First-principles data

PrCuSe2 [P2_1/c] was studied in r2SCAN, where its 5d orbital population per Pr atom (occupied states) equals 1.9, its 3d orbital population per Cu atom (occupied states) equals 9.8, its centroid of the occupied Cu 3d PDOS (E_VBM = 0) equals -2.07 eV, its 4p orbital population per Se atom (occupied states) equals 4.7 and its centroid of the occupied Se 4p PDOS (E_VBM = 0) equals -2.99 eV.